Computed values

Q: What does DFT-LDA give for neutral Li$_{\mathrm{i}}$ in GaB$_4$P$_5$ in R3m, no. 160 (30-atom simulation cell)?
A: The density of states within about 0.4 eV of the Fermi level is 0.144 states/eV per atom.

Q: What does DFT (PBEsol) give for the (11$\bar{2}$0) surface plane of LaAuAs in P3m1, no. 156 (thickness t = 11.0 Å)?
A: The work function is 4.13 eV.

Task: estimate the DFT (PBEsol) result for cesium hydrogen sulfide in I4/m, no. 87.
Answer: computed band gap 3.32 eV

Q: What does r²SCAN+D3(BJ)-ATM give for Sc4PdZnGa2 in R-3m?
A: The volume is 18.2 Å³/atom.

Q: What does r²SCAN+D3(BJ)-ATM give for a 2D slab of SbSeCl in C2/m, no. 12 (1 ML)?
A: The electron affinity is 4.77 eV.

Task: estimate the r²SCAN+rVV10 result for Ir$_{\mathrm{Pt}}$ in L12 CrPt$_3$ (1 of 24 replaced) (remark: doubtful: it includes the strain energy of another functional's geometry).
Answer: substitution energy 0.24 eV

Q: What does DFT (PBEsol) give for neutral V$_{\mathrm{Hf}}$ (site 4 of 4) in ordered Hf$_{1.5}$Ti$_{0.5}$CN in C2/m, no. 12 (48-atom simulation cell)?
A: The density of states within about 0.4 eV of the Fermi level is 0.253 states/eV per atom.

Q: What does r²SCAN+SOC give for the (1 1 0) surface plane of Ta$_5$W$_4$Ru in P4/mmm, no. 123 (thickness t = 6.8 Å)?
A: The work function is 4.83 eV.